Q: What does r²SCAN+SOC give for Mo4Ru [I4/m]?
A: The ΔHf is 0.10 eV atom⁻¹.

Q: What does r²SCAN+rVV10 give for tin selenide [P3m1] (+2.4% biaxial strain in the (0001) plane)?
A: The strain energy per atom is 5.703 meV/atom and the mean biaxial stress (tension positive) is 1.223 GPa.

Q: What does PET-MAD-S 1.6 (machine-learned potential) give for CaSbO2Cl [P2_1/m] (+2% biaxial strain in the (001) plane)?
A: The strain energy per atom is 4.089 meV/atom and the mean biaxial stress (tension positive) is 1.682 GPa.

Task: estimate the PET-OMat-S (machine-learned potential) result for ordered TaZr0.5Ti0.5Si [C2/m].
Answer: maximum zone-centre vibrational frequency of the computational cell 395.2 cm-1 and ΔE_mix vs. I4/mmm TaTiSi and I4/mmm TaZrSi 3.977 meV/atom